First-principles data

## a-InGaZnO (In:Ga:Zn = 1:4:1), In atom (neighbours O at 2.00, 2.05, 2.12, 2.13 and 2.56 Å; nearest metal Ga at 3.17 Å; 4.63 Å from the defect) at an O vacancy (charge +1; the missing O was bonded to 3 Ga; nearest metals Ga at 1.8 Å, Ga at 2.1 Å, Ga at 3.0 Å, Zn at 3.1 Å and Ga at 3.5 Å)
LAK on r2SCAN geometries results
remark: a learned potential made the glass; this form is never the stable one in HSE06
s-channel spin population in the atom's projector augmented-wave sphere: 0.006 electrons
p-orbital spin population in the atom's PAW sphere: 0.001 electrons
d-orbital spin population in the atom's PAW sphere: 0.000 electrons

## an As dangling bond (backed by two Ga and one In) near the interface of Al2O3 on In0.5Ga0.5As(110), 1.0 Å into the In0.5Ga0.5As from interface 1, the upper (110) face of In0.5Ga0.5As against Al2O3, total charge 0, reaction: among the atoms of As• + HF, a step that breaks As-H and forms As-H
HSE06 + transition-state theory with a kT/h prefactor results
remark: one path at one site in one model; a more direct path may be much lower; not checked against measurements
base-10 logarithm of the reverse rate constant (s⁻¹) including zero-point energy at 125 °C: -14.9
base-10 logarithm of the reverse rate constant (s⁻¹) including zero-point energy at 400 °C: -3.3

## HF attack on the germanium model cluster Ge(GeH3)(OH)2-GeH3 with Ge–Ge bond rupture in aqueous solution, 1 further explicit water, etchant at 1 mol/L, direct path with no adduct
ωB97M-V/SMD//B3LYP-D4 results
remark: this method missed its lab check; ωB97M-V's barriers for Ge and SiGe are far above those from measured etch rates
contribution of the gas-phase electronic energy to Δ‡G at T = 25 °C: 165.0 kJ/mol
continuum solvation term of the activation Gibbs energy ΔG‡ at 25 °C: -40.7 kJ/mol
zero-point vibrational energy (ZPVE) contribution to the Gibbs energy of activation at 25 °C: 6.6 kJ/mol
thermal enthalpy term ΔH‡_therm of the Gibbs energy of activation at 25 °C: -1.6 kJ/mol
-TΔS term in the Gibbs free energy barrier at 25 °C: 47.3 kJ/mol

## non-crystalline ZnSnO3, reaction Zn-O + H2 → Zn-H + H-O of one molecule with one Zn-O bond, at one 2.07 Å bond picked for a low transition state, with the attacked Zn bonded to 4 O, and the leaving O to 3 Zn and 1 Sn at angles of 97°, 111° and 125° to the bond
transition-state theory on r2SCAN+rVV10 results
remark: not checked against measurements; a learned potential made the glass; other bonds change too; may be several orders of magnitude too high; the search is unsure in glasses with a metal; reducing the cations instead may be far more favourable; no tunnelling or back reaction
common logarithm of the rate constant in s⁻¹ at T = 25 °C, given a molecule neighboring the bond: 7.5

## monoclinic ZrO2 [P21/c], Be on Zr's site, net spin 1 μB at charge -1 and 0 μB at charge -2
HISS results
remark: it has rearranged away from the named sites; one charge is never the lowest (negative U); this method missed its lab check
(-/2-) charge transition level above the VBM: 1.47 eV
(-/2-) charge transition level below the CBM: 4.67 eV

## bixbyite In2O3, substitutional Ti on the In site complexed with the In vacancy, on the In site with 6 O neighbours at a mean 2.18 Å and the In site with 6 O neighbours at a mean 2.19 Å, net spin 1 μB at charge -1 and 0 μB at charge -2, in a metastable form at charge -1
DFT (r2SCAN) results
remark: one charge is never the lowest (negative U); the host also self-traps holes; from an extrapolated curve; such barriers missed their lab check, and real ones can be far lower
classical barrier for hole capture at charge state -2 (configuration-coordinate diagram): 0.16 eV

## single Mo adatom on Cr-substituted Cu(111) (Cr in 1/4 of the top layer)
DFT-PBEsol results
remark: functionals disagree on its spin; the added element's arrangement is assumed
adatom–surface-atom exchange energy: 0.241 eV

## an extra O atom in amorphous W36Si14N50, in one cell, at the highest saddle of the easiest endless path, with nearby atoms Si 1.64, Si 1.66, N 2.16 Å away, without zero-point energy
DFT (r2SCAN) results
remark: not checked against measurements; for H in metallic glasses such barriers are mostly above the measured ones; a learned potential made the glass
E_a for diffusion: 4.21 eV

## Si(100)-(2×1), with one F on each dimer atom, O atom (in C5H2F6O2; bonded to C, and to Si of the surface; accepting an H bond from O) of reacted hexafluoroacetylacetone (enol) (inserted into a surface Si-Si bond), coverage 0.85 per nm²
r2SCAN+rVV10 results
remark: other products may be lower
r(O-C): 1.43 Å
length of the O-Si bond to the substrate: 1.64 Å
hydrogen-bond distance to the H of the donor O–H group: 2.00 Å
height z (z = 0 at the top heavy atom of the adsorbate-free surface): -0.2 Å

## alpha-Al2O3, substitutional Ge on the Al site complexed with the O vacancy, net spin 1 μB at charge 0 and 0 μB at charge -1
DFT (r2SCAN) results
mass-weighted structural difference ΔQ = (Σ m_i ΔR_i²)^½ between charge states 0 and -1: 1.68 amu^½ Å
largest atom displacement on changing charge state, 0/-1: 0.17 Å

## phosphorus at the coincidence-lattice interface between Ru(0001) and the N-terminated (0001) face of WC-type TaN, one solute atom per 1.01 nm², matched at 16:13 surface cells, rotated by 13.9°, TaN strained by 2.2% and 2.2%
DFT (r2SCAN) results
remark: this method missed its lab check; an idealized interface, with no sites tried inside the TaN; the fracture surfaces are metastable
Rice-Wang change in work of separation per solute atom, solute on the Ru fracture surface (negative if embrittling): -1.66 eV
areal change in interface separation energy caused by the solute, solute left on the Ru surface: -0.26 J m⁻²

## unsaturated bond on a Ge atom bonded to three other Ge atoms, close to the interface of HfO2 on Ge(001), 0.7 Å into the Ge from interface 2, the lower (001) face of Ge against HfO2, total charge 0, reaction: among the atoms of Ge• + HCl, a step that breaks Ge-Ge, Hf-O and O-H and forms Ge-H and Hf-Cl
DFT (r2SCAN) results
remark: one path at one site in one model; a more direct path may be much lower; more than one step, with one saddle converged; r2SCAN's zero-point terms may not suit the hybrids; not checked against measurements
transition-state energy relative to the isolated neutral dangling bond and gas-phase HCl: 0.47 eV

## Al3Sc [Pm-3m], Mg on Sc's site at the antiphase boundary on (111), with a shift of 1/2[1-10], relative to its site in the bulk
RPBE on rescaled r2SCAN geometries (VASP) results
remark: not checked against measurements; the reference site may not be converged
site energy at 1.2 Å from the fault center with 11 Al and 1 Sc neighbors: -0.429 eV
site energy at 3.5 Å from the fault center with 12 Al neighbors: -0.157 eV

## ordered Hf0.5Zr0.5O2 [P21, monoclinic], substitutional Pt on the Zr site, an ordered alloy
DD-RSH-CAM results
remark: spin-orbit coupling matters here, and is left out; less sure for a partly filled d or f shell
(+/0) charge transition level above the VBM: 1.77 eV
(+/0) charge transition level below the CBM: 4.95 eV
(2-/4-) charge transition level above the VBM: 4.81 eV
(2-/4-) charge transition level below the CBM: 1.91 eV

## GeH2(OH)–SeGeH3 molecule in water, before any attack on the bond shown by the dash
B3LYP-D4/C-PCM results
Ge(central)–Se(leaving) bond length: 2.374 Å

## the reaction SiCl4* → SiCl3* + Cl* on Co/Si-terminated CoSi(100) precovered with 0.6 iPr-dad per nm², 1.56 nm² cell, iPr-dad: 1,4-diisopropyl-1,4-diazabutadiene
rev-vdW-DF2 results
remark: this method missed its lab check on clean surfaces' barriers; any barrier to entering the layer is left out; DFT didn't follow the whole path
E_a,app (from the gas-phase reactant): -0.42 eV

## La on a Hf site at the (-111) twin boundary of monoclinic HfO2, charge -1, one solute atom per 1.32 nm²
hybrid DFT (HSE06) results
remark: not checked against measurements; no finite-size charge correction; the two grains differ in potential
E_seg at the most stable segregation site, relative to a substitutional site in bulk HfO2 (negative if bound): -1.23 eV

## W [Im-3m, cubic], randomly placed Re atoms on W sites, 25.0 per 100 lattice sites
DFT-PBEsol results
typical nearest-neighbor distance d(Re–Re): 2.74 Å
typical shortest Re–W distance for each Re atom: 2.69 Å
typical nearest-neighbor distance d(W–W): 2.69 Å

## Ti(N(CH3)2)2Cl2 adsorbed on Si-terminated C54-TiSi2(111) precovered with 5.1 I per nm², 1.36 nm² cell
RPBE//rev-vdW-DF2 results
remark: the same calculation in rev-vdW-DF2 missed its lab check on clean surfaces
chemisorption or physisorption energy (negative if bound): 0.78 eV

## MFM capacitor at V = 0 (film: Pca21 Hf0.5Zr0.5O2 (001), both electrodes: Mo (110)), 8 cation planes thick, ordered alloy, bcc Mo strained to fit the film, single domain, polarization counted from cubic fluorite, with Ge in place of all the outermost cations at its top interface, polarized away from the top interface, planes counted from the interface that the polarization points away from
r2SCAN+rVV10 results
remark: not checked against measurements; an interface reacted; the film became distorted at an interface
electronic density of states D(E_F) in cation layer 1: 0.044 per eV per cation
electronic density of states D(E_F) in cation layer 2: 0.0035 per eV per cation
electronic density of states D(E_F) in cation layer 3: 0.00043 per eV per cation
electronic density of states D(E_F) in cation layer 4: 3e-05 per eV per cation
electronic density of states D(E_F) in cation layer 5: 3.9e-05 per eV per cation
electronic density of states D(E_F) in cation layer 6: 0.00055 per eV per cation

## non-crystalline Ga-Zn oxide of metal composition Ga:Zn = 1:1, H atom (neighbours Ga at 1.56 Å (which has 3 O), Ga at 1.99 Å (3 O); nearest O at 2.52 and 2.61 Å) at an O vacancy holding one H (charge -1; as H on metal; the missing O was bonded to 2 Ga and 1 Zn; nearest metals Ga at 1.7 Å, Ga at 2.0 Å, Zn at 2.2 Å, Ga at 3.6 Å and Ga at 3.6 Å)
HSE06 on r2SCAN geometries results
remark: such values missed their lab check, which had only other elements; a learned potential made the glass; metals trap two of the electrons
nuclear quadrupole coupling constant C_Q of ²H: 0.079 MHz
η (EFG): 0.20

## alpha-quartz GeO2 [P3121, trigonal], substitutional Mg on the Ge site, net spin 1 μB at charge -1 and 0 μB at charge -2
DD-r2SCAN results
mass-weighted structural difference ΔQ = (Σ m_i ΔR_i²)^½ between charge states -1 and -2: 3.19 amu^½ Å
largest atom displacement on changing charge state, -1/-2: 0.25 Å

## reaction Rh(hfac)(CO)2* → Rh(CF3C(O)CC(CF3)O)(CO)2* + H* on Rh(111) precovered with 4.5 C2H5 per nm², 1.57 nm² cell, hfac: hexafluoroacetylacetonate
RPBE//rev-vdW-DF2 results
remark: the barrier may be too high, as the path starts above the reactants' lowest state; the reactant is unbound in this method, so this means little
activation barrier relative to the adsorbed reactant: 2.58 eV

## non-crystalline In-Zn oxide of metal composition In:Zn = 1:1, O atom (bonded to 4 Zn at 1.91 to 2.09 Å), defect-free, quenched sample 7
r2SCAN with semicore states results
remark: such values missed their lab check; a learned potential made the glass; the sign means little, as η is near 1
¹⁷O NMR quadrupolar coupling parameter C_Q: -2.13 MHz